DFT results

- anatase iridium oxide (space group I4_1/amd), (110)-oriented surface, slab thickness = 5.5 Å: DFT (PBEsol) VBM depth below vacuum 5.64 eV